Calculated properties

crystal; space group; case; method; result
EuIn2P2; P63/mmc, #194; recoil-free γ-ray resonance absorption by europium-151; r²SCAN+rVV10; "isomer shift against EuF3 (Eu) -10.3 mm/s; quadrupole coupling (Eu) 3.79 mm/s; field gradient Vzz (Eu) 3.01 ×10²¹ V/m²; field gradient's asymmetry (Eu) 0.00"
LaEuIr2B2N2; P4mm, #99; recoil-free γ-ray resonance absorption by europium-151; r2SCAN meta-GGA; isomer shift against EuF3 (Eu) -6.4 mm/s
LiEuMo2O8; P2/c; 151Eu Mössbauer spectrum; r2SCAN meta-GGA; isomer shift against EuF3 (Eu) 1.5 mm/s
BaEu; P4/nmm; 151Eu Mössbauer spectrum; r2SCAN meta-GGA; "isomer shift against EuF3 (Eu) -6.6 mm/s; quadrupole coupling (Eu) 5.66 mm/s; field gradient Vzz (Eu) 4.50 ×10²¹ V/m²; field gradient's asymmetry (Eu) 0.00"
LaEuPd2; Amm2, #38; recoil-free γ-ray resonance absorption by europium-151; r2SCAN meta-GGA; "isomer shift against EuF3 (Eu) -4.7 mm/s; quadrupole coupling (Eu) -0.78 mm/s; field gradient Vzz (Eu) -0.62 ×10²¹ V/m²; field gradient's asymmetry (Eu) 0.29"
SrEuSi2N4; I-4, #82; recoil-free γ-ray resonance absorption by europium-151; r2SCAN meta-GGA; "isomer shift against EuF3 (Eu) -11.1 mm/s; quadrupole coupling (Eu) 19.89 mm/s; field gradient Vzz (Eu) 15.8 ×10²¹ V/m²; field gradient's asymmetry (Eu) 0.00"
CsEuAg2Te4; P4mm, #99; recoil-free γ-ray resonance absorption by europium-151; r²SCAN+rVV10; "isomer shift against EuF3 (Eu) -11.2 mm/s; quadrupole coupling (Eu) 2.86 mm/s; field gradient Vzz (Eu) 2.28 ×10²¹ V/m²; field gradient's asymmetry (Eu) 0.00"
EuIr2P2; P3221, #154; recoil-free γ-ray resonance absorption by europium-151; r2SCAN meta-GGA; "isomer shift against EuF3 (Eu) -10.3 mm/s; quadrupole coupling (Eu) -8.51 mm/s; field gradient Vzz (Eu) -6.77 ×10²¹ V/m²; field gradient's asymmetry (Eu) 0.79"
Na5EuTaP4; Cc, #9; recoil-free γ-ray resonance absorption by europium-151; r2SCAN meta-GGA; "isomer shift against EuF3 (Eu) -9.6 mm/s; quadrupole coupling (Eu) -13.03 mm/s; field gradient Vzz (Eu) -10.4 ×10²¹ V/m²; field gradient's asymmetry (Eu) 0.23"
Cs3EuP2S8; P21, #4; recoil-free γ-ray resonance absorption by europium-151; r²SCAN+rVV10; isomer shift against EuF3 (Eu) -4.9 mm/s
Eu(BH4)3; Fm-3c, #226; recoil-free γ-ray resonance absorption by europium-151; r2SCAN meta-GGA; isomer shift against EuF3 (Eu) 0.1 mm/s
EuAl2Ge2; P-3m1, #164; recoil-free γ-ray resonance absorption by europium-151; r2SCAN meta-GGA; "isomer shift against EuF3 (Eu) -9.7 mm/s; quadrupole coupling (Eu) -0.18 mm/s; field gradient Vzz (Eu) -0.143 ×10²¹ V/m²; field gradient's asymmetry (Eu) 0.00"